Simulation summary

Q: What does GGA-PBE give for B2Fe3Re (P6/mmm)?
A: The calculated bandgap energy is 0.0 eV.